Simulation summary

Calculations on trigonal Ba2H3Cl (space group P-3m1) with r²SCAN yield an enthalpy of formation of -1.25 eV/atom.